interstitial O near the interface of SiO2 on 4H-SiC(11-20), 7.4 Å into the 4H-SiC from interface 2, bonded to 1 C + 2 Si at charge +2, bonded to 4 Si at charge -2 | r²SCAN (remark: one site in one model; one charge is only metastable; a lower electronic state wasn't relaxed; the same calculation in HSE06 missed its lab check) | +2/+1 trap level above the valence band edge of 4H-SiC -0.45 eV